First-principles data

At the r2SCAN level, AgPdS₂O₈ [P-1] shows a magnetization M of 0.00 μB/atom. At the r2SCAN level, Rh₂Ba₅ [C2/c] shows a Ba 5d contribution to N(E_F) in states per eV per Ba atom of 0.61 and a Rh 4d contribution to N(E_F) in states per eV per Rh atom of 0.24. According to r2SCAN, SnPd₄MgSc₂ [R-3m] has an enthalpy of formation of -0.87 eV per atom. According to r2SCAN, Pd₂Sr₂Ge [Fdd2] has a calculated VBM–CBM gap of 0.00 eV. According to r2SCAN, barium zincate [R-3m] has an effective hole mass parallel to the ab plane of 2.3 m₀ and a hole mass parallel to the c-axis of 1.2 m₀. At the r²SCAN with spin–orbit coupling level, BiCaNaBr₆ [P-31c] shows a valence-band spin-splitting energy of 0.00 meV, a valence-band spin-splitting coefficient α of 0.00 eV Å, a conduction band spin-splitting energy of 0.00 meV and a k-linear conduction-band spin-splitting coefficient of 0.00 eV Å. According to r²SCAN+rVV10 shifted to the HSE06 gap, C₅H₉NO₃S [P-1] has a RI at 589 nm (vibration direction 26° from b) of 1.54, a n(589 nm) at 53° from c of 1.72 and a n(589 nm) at 40° from c of 1.95. At the r²SCAN+rVV10 level, LiH₂SI [Pmma] shows a mean Bader effective charge Q_B of Li of 0.91 e, a mean Bader effective charge Q_B of H of 0.06 e, a mean Bader effective charge Q_B of S of -0.23 e and a mean Bader effective charge Q_B of I of -0.79 e. At the HSE06 level, ThAgFrS₃ [Cmcm] shows a calculated VBM–CBM gap of 3.29 eV. According to r2SCAN, AgMg₂Ba₂ [C2/c] has a J_s of 0.045 T and a P(E_F) of 9 %. According to r²SCAN+U, Mn₃ZnO₇ [R-3] has a Zn-site V_zz of -1.90 ×10²¹ V/m², an electric field gradient asymmetry η at the zinc nucleus of 0.00, a magnitude of e²qQ/h at the Zn site of 5.62 MHz, a position of the highest-frequency peak in the zinc NQR spectrum of 1.69 MHz, a Mn-site V_zz of -1.64 ×10²¹ V/m² and an electric field gradient asymmetry η at the manganese nucleus of 0.94. At the r2SCAN level, Sn₆Ru₄Ba [I-42m] shows an enthalpy of formation of -0.25 eV per atom. At the r²SCAN+U level, Sn₂CrO₅ [P-1] shows a cell volume per atom of 12.3 Å^3/atom. At the r2SCAN level, Mg₃K₂H₈ [C2/m] shows a cell volume per atom of 14.5 Å^3/atom. At the HSE06 level, Cr₂ScCaO₈ [I-4m2] shows a calculated direct band gap of 1.48 eV. According to r2SCAN, Mo₄Nd₂O₁₅ [P-1] has a nearest-neighbour bond length d(Mo–O) of 1.68 Å and a nearest-neighbour bond length d(Nd–O) of 2.35 Å.